formula & symmetry & case & functional & remark & E_abs for electron photoemission to the conduction band from q = -2 (vertical) [eV] \\
\hline
monoclinic hafnium oxide & P2_1/c & H-H pair (H_i–H_i), net magnetization 1 μB (q = -1), 0 μB (q = -2), metastable geometry for q = -2 & r2SCAN & one charge is never the lowest (negative U); the pair isn't bound at some charges; such energies were too low in their lab check & 3.75 \\